Compound & Space group & System & Functional & Remark & Result \\
\hline
IrCo & R-3m & -0.75% biaxial strain in the (0001) plane & PW91 & not the ground state & density of states within about 0.2 eV of the Fermi energy 1.463 states/eV per atom; average electron speed at the Fermi level 3.802 10⁵ m/s; spin polarization near E$_F$ -5.22 %; largest single-site spin moment (m$_{max}$) 1.328 μ_B \\
WMoSe$_2$Te$_2$ & No. 187 & (0001)-plane biaxial strain: +2.4%, cell clamped out of plane & rev-vdW-DF2 & - & ⟨σ$_∥$⟩ (tension positive) 4.099 GPa \\
HfSiZr$_2$O$_8$ & No. 121 & - & PBEsol & - & harmonic mean of the directional hole effective masses 2.010 m_0 \\
MgMn$_6$Sn$_6$ & No. 191 & - & r2SCAN & - & total magnetic moment per atom 1.3 μB/atom \\
ordered W$_{0.75}$Mo$_{0.25}$O$_3$ & No. 8 & - & HSE06@PBE & - & computed electronic band gap 2.8 eV \\
NiAg$_2$Al$_5$ & No. 25 & biaxial ε$_∥$ = -2.4%, (001) plane & PBEsol & - & length of lattice vector a 2.916 Å; b-axis length 3.698 Å; c lattice constant 11.19 Å; calculated density 5.635 g cm⁻³; nearest-neighbor distance averaged over all atoms 2.603 Å; minimum first-shell distance around Ag 2.515 Å \\
Ba2TaSnO6 & P4/mmm & - & LDA & - & heat of formation -3.0 eV per atom \\
PtCu$_4$ & No. 166 & biaxial ε$_∥$ = +1.5%, (0001) plane & r2SCAN & doubtful & strain energy E$_s$ 5.775 meV per atom \\